Computed values

Formula, System, Functional, Remark, Result
reaction H2* → 2 H* on Si-terminated tetragonal MoSi2(112) precovered with 3.2 CH per nm², A = 1.24 nm², rev-vdW-DF2, this method missed its lab check on clean surfaces' barriers; the surface itself rearranges, activation barrier from the adsorbed reactant 0.58 eV; reverse activation barrier from the separately adsorbed products 1.87 eV; energy of the transition state relative to the gas-phase reactant 0.50 eV
"attack by H₂O₂, with retention of its O–O bond, that ruptures the Ge–O bond of a GeCl₃-OGeH₃ cluster representing GeO₂ in aqueous medium", "plus 3 explicit H2O, etchant conc. 1 M, proceeding associatively", ωB97M-V/SMD//B3LYP-D4, this method missed its lab check, "Gibbs energy of the third intermediate relative to the separated reactants (adduct, 25 °C) 36.8 kJ/mol; Gibbs energy of the fourth transition state relative to the separated reactants (Ge-O forms, 25 °C) 42.5 kJ/mol; Gibbs energy of the fourth intermediate relative to the separated reactants (adduct, 25 °C) 33.8 kJ/mol; Gibbs energy of the fifth intermediate relative to the separated reactants (adduct, 25 °C) 53.1 kJ/mol; Gibbs energy of the sixth intermediate relative to the separated reactants (adduct, 25 °C) 30.8 kJ/mol; Gibbs energy of the seventh transition state relative to the separated reactants (Ge-O breaks, 25 °C) 60.0 kJ/mol"